DFT results

| Compound | Symmetry | System | Functional | Remark | Result | measured |
|---|---|---|---|---|---|---|
| Ga3NbAl4 | I4/mmm | - | r2SCAN meta-GGA | - | density of states within about 0.2 eV of the Fermi level 0.312 states/eV per atom | - |
| Ga4P3N | Pm-3m | lattice fixed to that of Ga4As3N | LAK | doubtful | density of states within about 0.2 eV of the Fermi level 0.509 states/eV per atom | - |
| PbIrBa | P4/nmm | at 4 gigapascals | OFR2 | - | density of states within about 0.2 eV of the Fermi level 0.702 states/eV per atom | - |
| CoPt | Amm2 | - | optPBE-vdW | - | density of states within about 0.2 eV of the Fermi level 0.936 states/eV per atom; spin polarisation near the Fermi level -65.63 %; largest spin moment on one atom 1.889 μB | CoPt (CuAuI type, P4/mmm): ordered moment 1.6 μB (for Co, ordered) |
| TiB | Pnma | +2.4% biaxial strain in the (010) plane | r2SCAN meta-GGA | - | density of states within about 0.2 eV of the Fermi level 0.486 states/eV per atom; energy relative to the unstrained cell 19.20 meV/atom; mean in-plane stress, positive in tension 11.44 GPa | - |
| Tl3AgAu2Ca3 | P-62m | -1.5% (0001) biaxial strain | DFT (PBEsol) | doubtful | density of states within about 0.2 eV of the Fermi level 0.562 states/eV per atom; energy relative to the unstrained cell 3.366 meV/atom | - |
| NiRu2Si2 | P3m1 | - | OFR2 | - | density of states within about 0.2 eV of the Fermi level 0.851 states/eV per atom | - |
| Ag2Pd5Te | I4mm | uniaxial strain ∥ [001]: +2.4% | optB88-vdW | - | density of states within about 0.2 eV of the Fermi level 0.493 states/eV per atom | - |